Cl-adsorbed Si(100) (θ = 10.2 Cl/nm², clean starting surface: p(2×2), buckled dimers), removal of one surface atom as SiCl4(g), lateral cell area of 1.18 nm²; RPBE//r²SCAN+rVV10 (remark: not checked against measurements; a rebuilt layer, which a real surface needn't reach; an upper bound); minimum removal energy over the sites sampled, any ligands coming from the surface -0.39 eV